DFT results

According to PBEsol, V_Sn^× in ordered Sn1.5Ge1.5N4 (R-3m, rhombohedral) (supercell size: 28 atoms) (remark: doubtful) has a net spin moment of the cell of 3.999 μB.
According to PBE, a neutral In vacancy in ScInCS (P3m1) (36-atom cell) has a net spin moment of the cell of 0.940 μB and a largest spin moment on one atom of 0.060 μB.
At the LDA level, Se substituting for P (site 6 of 6) in GaAl5P6 (Pm) (1 in 12) (remark: doubtful) shows a net spin moment of the cell of 0.000 μB and a largest spin moment on one atom of 0.000 μB.
According to PBE+D3, a neutral C vacancy in Sn3SiC4 (P-43m) (32-atom cell) (remark: doubtful: the moment doesn't fit the electron count, so bands are partly filled on this k-mesh) has a net spin moment of the cell of 1.037 μB and a largest spin moment on one atom of 0.312 μB.
According to r²SCAN, V_Na^× in ferruccite (NaBF4) (Cmcm, orthorhombic) (supercell size: 36 atoms) has a net spin moment of the cell of 1 μB and a largest spin moment on one atom of 0.109 μB.
According to PBE+U, Ag_Zn (4-fold site) in Zn2Mn3O8 (zinc manganese oxide) (P6_3mc, hexagonal) (site fraction 1/4) has a net spin moment of the cell of 17 μB and a largest spin moment on one atom of 3.149 μB.
At the PBEsol level, Cl_i^× in Li2AgCl3 (lithium silver chloride) (Immm, orthorhombic) (supercell size: 30 atoms) (remark: doubtful) shows a net spin moment of the cell of 0.979 μB and a largest spin moment on one atom of 0.127 μB.
According to PBEsol, a neutral Ti vacancy (site 1 of 2) in BaSrTi2O6 (P4mm) (30-atom cell) has a net spin moment of the cell of 3.997 μB and a largest spin moment on one atom of 0.562 μB.
At the PBE level, O_N in CrN (chromium nitride) (I4/mmm, tetragonal) (site fraction 1/16) shows a net spin moment of the cell of 0.003 μB and a largest spin moment on one atom of 2.084 μB.
According to r²SCAN, a neutral Ga vacancy in InGaS3 (R3c) (40-atom cell) (remark: doubtful) has a net spin moment of the cell of 3 μB.
According to PBEsol, O_i^× in rock-salt CeAs (supercell size: 32 atoms) (remark: doubtful) has a net spin moment of the cell of 8.722 μB.
According to PBE, Ti_Re in ReFe3 intermetallic (P6_3/mmc, hexagonal) (site fraction 1/6) (remark: doubtful) has a net spin moment of the cell of 4.651 μB.
According to PBE, V_P^× (site 2 of 3) in ordered AlP0.75As0.25 (R3m, rhombohedral) (supercell size: 32 atoms) (remark: doubtful: the moment doesn't fit the electron count, so bands are partly filled on this k-mesh) has a net spin moment of the cell of 0.555 μB and a largest spin moment on one atom of 0.033 μB.
At the r²SCAN level, Cr_Ti in NiAs-type TiAs (P6_3/mmc, hexagonal) (-0.8% biaxial strain in the (0001) plane, 1/18 doping) (remark: doubtful) shows a net spin moment of the cell of 2.34 μB.
According to PBE+D3(BJ), V_Mo^× in ordered Mo0.5W0.5S2 (P-6m2, hexagonal) (supercell size: 24 atoms) (remark: doubtful: the moment doesn't fit the electron count, so bands are partly filled on this k-mesh) has a net spin moment of the cell of 1.812 μB and a largest spin moment on one atom of 0.191 μB.
According to PBEsol, a neutral Ti vacancy in rutile TiO2 (P42/mnm) (under -1% of biaxial strain in the (001) plane, 48-atom cell) has a net spin moment of the cell of 2.096 μB and a largest spin moment on one atom of 0.736 μB.